First-principles data

Formula, Symmetry, Case, Method, net magnetization [μ_B/atom]
Co3GaN, Pm-3m, on the lattice of Cr3GaN, DFT-PBEsol, 0.5
tetragonal Sr2HfRuO6, "I4/m, no. 87", -, r2SCAN+rVV10, 0.2